Calculated properties

Cu3O6S [P2_1, No. 4] was studied in r²SCAN+U, where its TN equals 76 K, its mean-field estimate of the ordering temperature equals 230 K, its TCW equals -227 K, its spin-wave bandwidth equals 143 meV and its maximum magnon velocity v_max equals 43 km s⁻¹.
Ag2Cl9PuRb3 [C2/m, No. 12] was studied in r²SCAN+rVV10, where its calculated energy band gap equals 0.10 eV.
Br4EuGe [C2, No. 5] was studied in r²SCAN+rVV10, where its avg. Bader vol. (Eu) equals 21.3 Å3, its avg. Bader vol. (Ge) equals 19.1 Å3 and its avg. Bader vol. (Br) equals 38.9 Å3.
Within r²SCAN, Ba2Pd2Sn [Fdd2, No. 43] is found to have a plasmonic quality factor −ε1/ε2 at 633 nm of 0.37, a solar absorptance of an opaque sample of 47 %, a daylight transmittance of a 10 nm film of 36 %, a spectral extent of optical hyperbolicity of 0.00 eV and a mean imaginary dielectric constant ε₂ due to interband transitions at wavelengths of 800 to 2500 nm of 30.